Simulation summary

Within GGA-PBEsol, Cs2VPbI6 [No. 225] is found to have a formation enthalpy of -1.08 eV/atom.
AlB3N4 [P-6m2] was studied in LDA, where its formation enthalpy equals -0.92 eV/atom.